Simulation summary

Calculations on La/P co-substituted anatase TiO2 with 1 La and 1 P on the Ti sublattice per 8 f.u. (lowest-energy config. found, stress σ = 0, s.g. P1) with HSE06 on r²SCAN+rVV10 geometries (remark: not checked against measurements; the anatase cell is probably only metastable; the anatase cell is partly reconstructed) yield a computed band gap of 3.87 eV.
Calculations on the recoil ejection of F from the surface of Si(100)-(2×1), with one Cl on each dimer atom, then modified (Cl replaced by F: 0.8 per nm²) (kick along the outward normal to the F atom, which has 1 F-Si bond to the surface and lies 0.44 Å below the highest atom, 1.18 nm² cell at 0 K) with r²SCAN molecular dynamics (remark: this method missed its lab check on differences between elements' cohesive energies; from the kinematics of one elastic head-on hit from behind, so not a sputtering threshold) yield a minimum He projectile energy E_min for the threshold recoil of 11.7 eV, a minimum Ne projectile energy E_min for the threshold recoil of 6.74 eV, a minimum Ar projectile energy E_min for the threshold recoil of 7.71 eV, a minimum Kr projectile energy E_min for the threshold recoil of 11.2 eV, a minimum Xe projectile energy E_min for the threshold recoil of 15.3 eV and a threshold electron energy for knock-on ejection of 55.4 keV.
Calculations on the gas-phase ion-pair formation e⁻ + BH2(NEtMe) → BH2⁻ + NEtMe⁺ (rearranged) + e⁻ with PBE0-D3(BJ)//ωB97X-D3(BJ) (remark: not checked against measurements; a ground state's spin is unsure) yield a thermochemical threshold Eth(0 K) of 10.34 eV.
Calculations on a C atom (in C5MoO5; bonded to O and Mo, and to Co of the surface) of reacted Mo(CO)6 (split into C5MoO5 (on Co) and CO (on Co)) on bare Co(0001) (coverage 1.19 per nm²) with PBEsol ΔSCF on r²SCAN+rVV10 geometries (remark: not checked against measurements; other products may be lower) yield a C 1s core-level shift (work function of the adsorbate-free surface added) with respect to C bound to O and Mo in gaseous molybdenum hexacarbonyl of -2.63 eV.